Q: What does optB88-vdW give for SnSSe (space group P63mc)?
A: The cell volume per atom is 24.0 Å³ per atom.

Task: estimate the PBEsol+D3 result for Al4NPAs2 (space group Pmm2).
Answer: calculated band gap Eg 0.00 eV

Q: What does HSE06 give for Cd2Zn3S4Se (space group R3m) (at 1.5 GPa)?
A: The calculated band gap Eg is 2.41 eV.

Q: What does GGA-PBE give for LuSiGeNbO8 (space group I-4m2)?
A: The lowest optical phonon frequency at Γ (imaginary shown as negative) is 111.3 cm^-1, the average ε∞ is 4.694 and the directionally averaged long-wavelength refractive index is 2.166.